Simulation summary

compound  space group  theory  result
RbErS2O8  P-3, no. 147  DFT-r2SCAN  energy separation ΔE to the next valence band 0.00 eV
NaTlHgF6  P42nm  DFT-r2SCAN  mean net atomic charge of Na from Bader analysis 0.91 e; mean net atomic charge of Tl from Bader analysis 1.95 e; mean net atomic charge of Hg from Bader analysis 1.37 e; mean net atomic charge of F from Bader analysis -0.70 e
Ba2LaOsO6  C2/m  DFT-r2SCAN  hole effective mass at 2° from the normal to the bc plane 1.7 mₑ; hole band mass in a direction inclined at 2° to [001] 3.5 mₑ; hole effective mass along b 3.6 mₑ
LaScRuGe2 (lanthanum scandium ruthenium germanide)  I-4m2, no. 119  DFT-r2SCAN  elastic stiffness C11 145 GPa; elastic stiffness C12 101 GPa; elastic stiffness C13 70.1 GPa; elastic stiffness C33 181 GPa; elastic stiffness C44 64.6 GPa; elastic stiffness C66 54.0 GPa
La2Pd4Pt2Si (lanthanum palladium platinum silicide)  I4/mmm, no. 139  DFT-r2SCAN  unsigned quadrupole coupling constant (QCC) of Pd 136 MHz; Pd NQR frequency ν_NQR (highest line) 39.8 MHz; Vzz(Si) -1.53 ×10²¹ V/m²; quadrupole asymmetry parameter for silicon 0.00
CsCaInO3 (cesium calcium indium oxide)  Cmcm, no. 63  DFT-r2SCAN  mean net atomic charge of Cs from Bader analysis 0.79 e; mean net atomic charge of Ca from Bader analysis 1.56 e; mean net atomic charge of In from Bader analysis 1.82 e; mean net atomic charge of O from Bader analysis -1.39 e
zirconium diselenide (ZrSe2)  R-3m, no. 166  r²SCAN+rVV10  electron effective mass m* 0.44 mₑ
RbAgNpCl6 (rubidium silver neptunium chloride)  P-31c, no. 163  r²SCAN+rVV10 shifted to the HSE06 gap  long-wavelength refractive index 1.72; high-frequency dielectric constant 2.95; RI at 589 nm 1.76; optical birefringence (λ → ∞) 0.025; Δn(589 nm) 0.038; Abbe number 18